DFT results

- Mg<sub>4</sub>In<sub>3</sub> (P6<sub>3</sub>/m): PET-MAD-S 1.6 (machine-learned potential) elastic tensor component C<sub>44</sub> 6.24 GPa, polycrystalline Poisson's ratio ν (Hill average) 0.391
- Pt<sub>2</sub>Ag<sub>3</sub> (I4/mmm): EAM (force field) elastic tensor component C<sub>44</sub> 57.49 GPa, polycrystalline Poisson's ratio ν (Hill average) 0.357, aggregate compressional wave velocity V<sub>P</sub> 3.752 km/s, shear sound speed (polycrystalline) 1.770 km/s, Θ<sub>D</sub> (elastic) 237.0 K
- Zr3NbCo8 (R3m): PET-OMat-S (machine-learned potential) elastic tensor component C<sub>44</sub> 75.74 GPa, polycrystalline Poisson's ratio ν (Hill average) 0.297
- Hf<sub>3</sub>S<sub>5</sub>Te (R3): PET-OMat-S+D3(BJ) (machine-learned potential) elastic tensor component C<sub>44</sub> 12.38 GPa, polycrystalline Poisson's ratio ν (Hill average) 0.199
- K2AlF6 (P-3m1): PET-MAD-S 1.6 (machine-learned potential) elastic tensor component C<sub>44</sub> 15.57 GPa, polycrystalline Poisson's ratio ν (Hill average) 0.300, aggregate compressional wave velocity V<sub>P</sub> 4.445 km/s, shear sound speed (polycrystalline) 2.374 km/s, Θ<sub>D</sub> (elastic) 330.2 K
- BaPt<sub>2</sub>As<sub>2</sub> (I4/mmm): MACE-MPA-0 (machine-learned potential) elastic tensor component C<sub>44</sub> 35.33 GPa, polycrystalline Poisson's ratio ν (Hill average) 0.345, aggregate compressional wave velocity V<sub>P</sub> 3.484 km/s, shear sound speed (polycrystalline) 1.696 km/s, Θ<sub>D</sub> (elastic) 203.9 K
- Ti<sub>2</sub>TaBi (P4/mmm): PET-OMAD-S (machine-learned potential) elastic tensor component C<sub>44</sub> 51.97 GPa, polycrystalline Poisson's ratio ν (Hill average) 0.343, aggregate compressional wave velocity V<sub>P</sub> 3.910 km/s, shear sound speed (polycrystalline) 1.910 km/s, Θ<sub>D</sub> (elastic) 241.2 K
- BiSbSeTe<sub>2</sub> (R3m): PET-OMat-S+D3(BJ) (machine-learned potential) elastic tensor component C<sub>44</sub> 26.69 GPa, polycrystalline Poisson's ratio ν (Hill average) 0.279
- Ta<sub>8</sub>Au (I4/mmm): PET-OMAD-S (machine-learned potential) elastic tensor component C<sub>44</sub> 68.67 GPa, polycrystalline Poisson's ratio ν (Hill average) 0.381, aggregate compressional wave velocity V<sub>P</sub> 3.850 km/s, shear sound speed (polycrystalline) 1.690 km/s, Θ<sub>D</sub> (elastic) 218.5 K
- Ti<sub>5</sub>MnRh<sub>4</sub> (P4/mmm): PET-OMat-S (machine-learned potential) elastic tensor component C<sub>44</sub> 57.38 GPa, polycrystalline Poisson's ratio ν (Hill average) 0.365, aggregate compressional wave velocity V<sub>P</sub> 5.608 km/s, shear sound speed (polycrystalline) 2.588 km/s, Θ<sub>D</sub> (elastic) 355.2 K
- YAgSe<sub>2</sub> (P-3m1): MACE-MPA-0+D3(BJ) (machine-learned potential) elastic tensor component C<sub>44</sub> 17.80 GPa, polycrystalline Poisson's ratio ν (Hill average) 0.343, aggregate compressional wave velocity V<sub>P</sub> 3.956 km/s, shear sound speed (polycrystalline) 1.932 km/s, Θ<sub>D</sub> (elastic) 226.0 K
- RhAu<sub>4</sub> (I4/m): PET-OMat-S (machine-learned potential) elastic tensor component C<sub>44</sub> 36.85 GPa, polycrystalline Poisson's ratio ν (Hill average) 0.416, aggregate compressional wave velocity V<sub>P</sub> 3.302 km/s, shear sound speed (polycrystalline) 1.251 km/s, Θ<sub>D</sub> (elastic) 164.0 K
- Ho<sub>2</sub>SbO<sub>2</sub> (I4/mmm): MACE-MPA-0 (machine-learned potential) elastic tensor component C<sub>44</sub> 16.59 GPa, polycrystalline Poisson's ratio ν (Hill average) 0.345, aggregate compressional wave velocity V<sub>P</sub> 3.847 km/s, shear sound speed (polycrystalline) 1.870 km/s, Θ<sub>D</sub> (elastic) 233.7 K
- Co2AgCu4 (R3m): EAM (force field) elastic tensor component C<sub>44</sub> 27.27 GPa, polycrystalline Poisson's ratio ν (Hill average) 0.373
- Y3PtZn2 (P-3m1): PET-OMAD-S (machine-learned potential) elastic tensor component C<sub>44</sub> 31.68 GPa, polycrystalline Poisson's ratio ν (Hill average) 0.310, aggregate compressional wave velocity V<sub>P</sub> 4.064 km/s, shear sound speed (polycrystalline) 2.132 km/s, Θ<sub>D</sub> (elastic) 256.7 K
- TiNb<sub>7</sub>Al<sub>4</sub>C<sub>4</sub> (P3m1): PET-OMat-S (machine-learned potential) elastic tensor component C<sub>44</sub> 118.0 GPa, polycrystalline Poisson's ratio ν (Hill average) 0.235
- In<sub>2</sub>Ga<sub>2</sub>BAs<sub>5</sub> (I-4m2): PET-MAD-S 1.6+D3(BJ) (machine-learned potential) elastic tensor component C<sub>44</sub> 47.23 GPa, polycrystalline Poisson's ratio ν (Hill average) 0.275, Vickers hardness predicted by an empirical model 5.699 GPa, aggregate compressional wave velocity V<sub>P</sub> 4.671 km/s, shear sound speed (polycrystalline) 2.603 km/s, Θ<sub>D</sub> (elastic) 305.7 K
- Co<sub>2</sub>NiAl<sub>5</sub> (R-3m): MACE-MPA-0 (machine-learned potential) elastic tensor component C<sub>44</sub> 40.86 GPa, polycrystalline Poisson's ratio ν (Hill average) 0.331
- Rh<sub>4</sub>Cu (I4/m): MACE-MPA-0 (machine-learned potential) elastic tensor component C<sub>44</sub> 135.7 GPa, polycrystalline Poisson's ratio ν (Hill average) 0.308, aggregate compressional wave velocity V<sub>P</sub> 5.705 km/s, shear sound speed (polycrystalline) 3.007 km/s, Θ<sub>D</sub> (elastic) 418.5 K
- A-type Lu2O3 (P-3m1): DFT (PBEsol) elastic tensor component C<sub>44</sub> 88.51 GPa, polycrystalline Poisson's ratio ν (Hill average) 0.365, aggregate compressional wave velocity V<sub>P</sub> 4.638 km/s, shear sound speed (polycrystalline) 2.136 km/s, Θ<sub>D</sub> (elastic) 308.7 K [experimental value: Lu2O3 (Ia-3): Poisson's ratio = 0.287 (293 K); Lu2O3 (Mn2O3 type, Ia-3): longitudinal speed of sound = 5.073 km/s (polycrystal, 293 K, 96% dense, resonance), transverse speed of sound = 2.772 km/s (polycrystal, 293 K, 96% dense, resonance), Debye temperature = 376.1 K (polycrystal, 293 K, from elastic constants, 96% dense)]
- CsRb<sub>2</sub>Ag<sub>3</sub>As<sub>2</sub> (R-3m): DFT (PBEsol) elastic tensor component C<sub>44</sub> 13.17 GPa, polycrystalline Poisson's ratio ν (Hill average) 0.294, aggregate compressional wave velocity V<sub>P</sub> 2.675 km/s, shear sound speed (polycrystalline) 1.445 km/s, Θ<sub>D</sub> (elastic) 155.2 K
- Fe<sub>4</sub>Rh<sub>5</sub>Cu (P4/mmm): PET-OMat-S (machine-learned potential) elastic tensor component C<sub>44</sub> 106.0 GPa, polycrystalline Poisson's ratio ν (Hill average) 0.337, aggregate compressional wave velocity V<sub>P</sub> 5.173 km/s, shear sound speed (polycrystalline) 2.564 km/s, Θ<sub>D</sub> (elastic) 360.3 K
- SrLa<sub>2</sub>Ag<sub>6</sub> (P6/mmm): PET-OMAD-S (machine-learned potential) (remark: doubtful: it relaxed to a cell whose proportions differ from the given one's by over 8%) elastic tensor component C<sub>44</sub> 20.15 GPa, highest zone-center phonon frequency of the computed cell 143.2 1/cm, polycrystalline Poisson's ratio ν (Hill average) 0.336, aggregate compressional wave velocity V<sub>P</sub> 3.117 km/s, shear sound speed (polycrystalline) 1.549 km/s, Θ<sub>D</sub> (elastic) 180.0 K
- Hf<sub>3</sub>PdNi<sub>2</sub>Al<sub>3</sub> (P-62m): PET-OMat-S (machine-learned potential) elastic tensor component C<sub>44</sub> 92.60 GPa, polycrystalline Poisson's ratio ν (Hill average) 0.334, aggregate compressional wave velocity V<sub>P</sub> 4.664 km/s, shear sound speed (polycrystalline) 2.331 km/s, Θ<sub>D</sub> (elastic) 306.8 K